| formula | symmetry | case | method | result |
|---|---|---|---|---|
| AgCoY2 | P4/mmm | - | r²SCAN | density of states within about 0.2 eV of the Fermi energy 0.588 states/eV per atom; mean Fermi velocity ⟨vF⟩ 5.158 10⁵ m/s; spin polarization ratio near the Fermi energy 20.40 %; largest on-site spin moment 1.370 μB |
| Au5Ag2Cu | I4/mmm | (100) surface, 4.0 Å film | PBEsol | density of states within about 0.2 eV of the Fermi energy 0.366 states/eV per atom |
| Hf2CuGa | Fm-3m | (110) surface, 6.9 Å film | PBEsol | density of states within about 0.2 eV of the Fermi energy 1.032 states/eV per atom |
| IrTe6V2 | C2/m | (1 1 0) slab, thickness t = 7.7 Å | LDA | density of states within about 0.2 eV of the Fermi energy 0.728 states/eV per atom; spin polarization ratio near the Fermi energy 39.65 %; largest on-site spin moment 1.282 μB |
| HfRuPdGa | I-4m2 | - | OFR2 | density of states within about 0.2 eV of the Fermi energy 0.271 states/eV per atom; mean Fermi velocity ⟨vF⟩ 6.827 10⁵ m/s |
| HfV2SnS8 | Pm | sheet, 1 layer | LDA | density of states within about 0.2 eV of the Fermi energy 0.489 states/eV per atom; spin polarization ratio near the Fermi energy 51.31 %; largest on-site spin moment 0.874 μB |
| RuIr8 | I4/mmm | - | HSE06 | density of states within about 0.2 eV of the Fermi energy 0.619 states/eV per atom |
| Ca3Mg4 | I4/mmm | (1 0 1) slab, thickness t = 3.7 Å | r²SCAN | density of states within about 0.2 eV of the Fermi energy 1.021 states/eV per atom |